| Crystal | Space group | System | Method | Remark | Result |
|---|---|---|---|---|---|
| zinc-blende GaAs | F-43m | vacancy of As next to interstitial H, charge +1, spin 1/2, about Cs symmetry, nucleus: As with 4 Ga at 2.44 to 2.46 Å, 2.46 Å from the atom with the most spin | HSE06 hybrid DFT | this charge is never the stable one; the isotropic part lacks core polarization; in a test radical the isotropic part was over 25% off the all-electron value | isotropic ⁷⁵As hyperfine coupling a 120 MHz; axial ⁷⁵As hyperfine coupling b (A∥ = a + 2b) 22.5 MHz |
| bare TiN(100) | - | surface Ti atom (bonded to 5 N, and to N of the adsorbate; 0.2 Å above the adsorbate-free surface's top heavy atom) beside the adsorbed product of the step SiMe3(NMe2) → SiMe3* + NMe2*, coverage 0.86 per nm² | r2SCAN on r2SCAN+rVV10 geometries | the product may have lower forms | Bader charge of Ti (ground state) 1.96 e; Bader charge of Ti (with the core hole, counting its charge) 1.58 e |
| reduced-density amorphous InGaZnO4 (ρ = 5.53 g cm⁻³) | - | Ga atom (bonded to 4 O; 3.55 Å from the defect) at an O vacancy holding one H (charge -1; as H on metal; the missing O was bonded to 2 In and 1 Ga; nearest metals Ga at 2.0 Å, In at 2.6 Å, In at 2.9 Å, Ga at 2.9 Å and Zn at 3.3 Å) | r2SCAN meta-GGA | such values missed their lab check; a learned potential made the glass; metals trap two of the electrons, and in HSE06 such forms are almost never as stable as charge +1 | quadrupole coupling C_Q of ⁷¹Ga 21.8 MHz; field-gradient asymmetry η 0.15 |
| YAl3N4 | Cm | Sn at the Al position (Sn_Al), chemically ordered alloy, 2a site, 4 N neighbors, mean bond length 1.96 Å | DD-RSH-CAM | a charge may not be stable; a further charge may be stable; this method missed its lab check | lowest stable charge -3 e |
| reaction Cu(acac)2* → Cu(acac)* + acac* on Al-terminated θ-CuAl2(001) precovered with 21.9 Cu per nm² | - | 1.83 nm² cell, acac: acetylacetonate | optB88-vdW//rev-vdW-DF2 | the same calculation in rev-vdW-DF2 missed its lab check on clean surfaces' barriers; the surface itself rearranges; the layer rearranges into a lower form than its reference; an adsorbed state may be short-lived; it may split as it lands; the barrier may be far too high, as the path may not begin at the reactant's lowest pose; counts from the reactant's rearranged layer; the layer is metastable | activation barrier from the adsorbed reactant 0.24 eV |
| α-quartz SiO2(0001) with 9.7 geminal silanols per nm² | - | Mo atom (bonded to O and 4 Cl, and to O of the surface) of intact adsorbed MoOCl4, coverage 0.70 per nm² | r2SCAN ΔSCF on r2SCAN+rVV10 geometries | its lab check passed, but had no case like this; its calibration, in a metal, may not carry over; less sure, as electrons probably drifted into a level that the hole pulls down; functionals disagree widely; less sure for a transition metal in a compound | core-level Mo 3d5/2 binding energy (from the vacuum level of the adsorbate-free surface, calibrated to one measured line) 239.28 eV |
| wurtzite-type CoO(0001) surface with a bridging OH coverage of 5.7 nm⁻² (model of the native oxide of Co) | - | reaction RuCp2 → C10H9Ru* + H* (by C-H scission, and then H2O leaves to the gas, taking the surface's OH with it; RuCp2 = bis(cyclopentadienyl)ruthenium), 1.40 nm² surface unit cell | r2SCAN+rVV10 | not checked against measurements | reaction energy (from the separated reactants to the adsorbed products) -0.54 eV; reaction energy (from the separated reactants to the separated products) 0.54 eV; desorption energy of the gaseous product 1.08 eV |
| Hf3AlN | Cmcm | r2SCAN structure, axes a < c < b | r2SCAN with spin–orbit coupling | - | ballistic conductance per area (across the (001) plane) 0.385 ×10¹⁵ S/m²; ballistic conductance per area (across the (100) plane) 0.727 ×10¹⁵ S/m²; ballistic conductance per area (across the (010) plane) 0.207 ×10¹⁵ S/m²; ballistic conductance per area (across the (110) plane) 0.700 ×10¹⁵ S/m²; ballistic conductance per area (across the (101) plane) 0.692 ×10¹⁵ S/m²; ballistic conductance per area (across the (011) plane) 0.336 ×10¹⁵ S/m² |
| TaBr3* + NH3* formation from Ta(NH3)Br3* on the (10-11) plane of ε-TaN with a terminating N layer | - | - | rev-vdW-DF2 | this method missed its lab check | activation barrier from the adsorbed reactant 0.89 eV |
| gas-phase dissociative ionization e⁻ + SiPh(OMe)2 → Si(OMe)2 + Ph⁺ + 2 e⁻ | - | - | ωB97M-V//ωB97X-D3(BJ) | not checked against measurements | thermochemical threshold energy at 0 K 10.07 eV |
| bare Ge(100), with buckled dimers (p(2×2)) | - | GeCl4 adsorbed, 1.28 nm² cell | transition-state theory on optB88-vdW//r2SCAN+rVV10 | not checked against measurements | Arrhenius activation energy of molecular desorption (250 °C) 0.45 eV; log10 of the rate constant of molecular desorption in s⁻¹ (150 °C) 10.3; log10 of the rate constant of molecular desorption in s⁻¹ (250 °C) 11.4; log10 of the rate constant of molecular desorption in s⁻¹ (350 °C) 12.1; log10 of the rate constant of molecular desorption in s⁻¹ (450 °C) 12.5 |
| free-standing (011) slab of polar orthorhombic (Pca21) Hf0.5Zr0.5O2 with 8 cation layers | - | 3 F⁻ added at the positive polar surface and 3 F replacing O at the negative one per 75 Å², 1×2 in-plane supercell, polar c axis, Hf planes alternating with Zr planes | r2SCAN+rVV10 | not checked against measurements | effective coordination number in cation layer 7 (counted from the polarization's positive face) 6.5; effective coordination number in cation layer 8 (counted from the polarization's positive face) 5.3 |
| aqueous conversion of [RuF(OH)2(H2O)3]⁺ (octahedral, triplet) to [RuOF(H2O)4]⁺ (octahedral, triplet) | - | liquid water as the balancing species | PBE0-D3(BJ)/SMD//B3LYP-D4 with no outer waters | not checked against measurements | standard Gibbs energy change at 25 °C 3.3 kJ/mol |
| amorphous In-Ga-Zn oxide (In:Ga:Zn = 1:1:2) | - | Ga atom (bonded to 6 O; to 5 O without the defect; 3.96 Å from the defect) at interstitial H (charge -1; as H on metal; nearest metals Zn at 1.7 Å, Zn at 1.7 Å, Ga at 2.5 Å, Zn at 3.0 Å and Ga at 3.2 Å) | HSE06 on r2SCAN geometries | such values missed their lab check; a learned potential made the glass; usually not the lowest form at this charge | quadrupole coupling C_Q of ⁷¹Ga 11.0 MHz |
| the gas-phase reaction ScCp2(OEt) → ScCp2 + OEt | - | - | CCSD(T)//PBE0-D3(BJ) | not checked against measurements | bond dissociation enthalpy at 298 K 460.2 kJ/mol |
| free-standing (001) slab of polar orthorhombic (Pca21) HfO2 with 3 cation layers | - | polar along c, added OH⁻/H⁺ ion pairs at 1 per 26 Å² cell, anion on the positive face and cation on the negative | r2SCAN+rVV10 | not checked against measurements | surface stress along the cell's 5.01 Å edge (positive if tensile) 1.74 N/m; surface stress perpendicular to the cell's 5.01 Å edge (positive if tensile) -0.68 N/m; magnitude of the shear surface stress along the cell's 5.01 Å edge 1.76 N/m |
| gas-phase dissociative ionization e⁻ + SiMe2(OtBu) → SiMe2 + OtBu⁺ (rearranged) + 2 e⁻ | - | - | B2GP-PLYP-D3(BJ)//ωB97X-D3(BJ) | not checked against measurements | thermochemical threshold energy at 0 K 9.72 eV |
| the gas-phase silylation ScCp2Cl + SiH4 → Sc(SiH3)Cp2 + HCl | - | - | ωB97M-V//ωB97X-D3(BJ) | not checked against measurements | reaction enthalpy at 298 K 197.6 kJ/mol; Gibbs energy of reaction at 100 °C and 1 bar 196.1 kJ/mol; Gibbs energy of reaction at 200 °C and 1 bar 196.0 kJ/mol; Gibbs energy of reaction at 300 °C and 1 bar 195.8 kJ/mol; Gibbs energy of reaction at 400 °C and 1 bar 195.6 kJ/mol |
| Ga-Zn-O in the amorphous phase (Ga:Zn at. ratio 5:1) | - | O atom (bonded to 3 Ga; 2.66 Å from the defect) at an O vacancy holding two H (charge 0; as two H on metals; the missing O was bonded to 3 Ga; nearest metals Ga at 1.6 Å, Ga at 2.0 Å, Ga at 2.1 Å, Ga at 3.5 Å and Ga at 3.5 Å) | r2SCAN meta-GGA | such values missed their lab check; a learned potential made the glass | quadrupole coupling C_Q of ¹⁷O 4.21 MHz; field-gradient asymmetry η 0.59 |
| TiAl | P4/mmm | diffusion of interstitial H, at the top of the highest barrier on the 3D diffusion pathway, 2 Al and 1 Ti neighboring H | r2SCAN meta-GGA | run without spin, though r2SCAN would give the crystal moments | vibrational energy ħω of H in the fixed host (lower of two modes across the path) 158 meV; vibrational energy ħω of H in the fixed host (higher of two modes across the path) 189 meV |
| amorphous Si3N4 with surface densities of 4.3 NH2 and 4.3 NH per nm² | - | (1,3-cyclohexadiene)(p-cymene)ruthenium adsorbed, 1.16 nm² surface unit cell | transition-state theory on rev-vdW-DF2//r2SCAN+rVV10 | not checked against measurements; one patch of a glass that a learned potential made; the slab has a lower form | Arrhenius activation energy of molecular desorption (250 °C) 0.78 eV; log10 of the rate constant of molecular desorption in s⁻¹ (150 °C) 9.0; log10 of the rate constant of molecular desorption in s⁻¹ (250 °C) 10.8; log10 of the rate constant of molecular desorption in s⁻¹ (350 °C) 12.0; log10 of the rate constant of molecular desorption in s⁻¹ (450 °C) 12.9 |
| vapor-phase ligand metathesis of PtCl2(CO)2 with Si2H6 giving PtHCl(CO)2 and SiH3SiH2Cl | - | - | ωB97X-D3(BJ) | - | Pt-H distance (new bond in the first product) 1.58 Å; Pt-H Mayer bond order (new bond in the first product) 0.85; Hirshfeld charge on the Pt in the first product 0.22 e; Si-Cl distance (new bond in the second product) 2.06 Å; Si-Cl Mayer bond order (new bond in the second product) 1.11; Hirshfeld charge on the Si at the reaction site in the second product 0.25 e |
| bare Rh(111) | - | surface Rh atom (bonded to 9 Rh, and to Cl of the adsorbate; 0.1 Å above the adsorbate-free surface's top heavy atom) beside intact adsorbed SiMe3Cl, coverage 1.01 per nm² | r2SCAN on r2SCAN+rVV10 geometries | at best metastable, as a reacted form is lower | Bader charge of Rh (ground state) 0.04 e; Bader charge of Rh (with the core hole, counting its charge) -0.07 e |
| 4H-SiC | P63mc | Be on C's site, on the quasi-cubic site of C, net spin 2 μB at charge +2 and 3 μB at charge +1, in a metastable form at charge +2 | HSE06 + one-dimensional multiphonon theory | it has rearranged away from the named sites; one charge is never the lowest (negative U); one vibration describes it poorly; other routes probably dominate; such values missed their lab check badly, and real capture can be far faster | direct multiphonon capture cross-section at 300 K (electron capture at charge +2) 1.9e-21 cm²; direct multiphonon capture cross-section at 150 K (electron capture at charge +2) 2.5e-21 cm²; direct multiphonon capture cross-section at 450 K (electron capture at charge +2) 2.5e-21 cm²; direct multiphonon capture coefficient at 300 K (electron capture at charge +2) 3.6e-14 cm³/s; activation energy of the capture cross-section near 300 K (electron capture at charge +2) 0.01 eV |